DFT results

pristine (0001) facet of α-phase Al₂O₃, surface Al atom (bonded to 5 O; 0.7 Å below the adsorbate-free surface's top heavy atom) beside intact adsorbed SnCl4, areal coverage of 0.73 per square nanometer by HSE06 ΔSCF on r²SCAN+rVV10 geometries (remark: its lab check passed, but had no case like this; partly dissociated, with a bond stretched by over 18%; at best metastable, as a reacted form is lower) => core-level Al 2p3/2 binding-energy shift (relative to the substrate's own line) -0.15 eV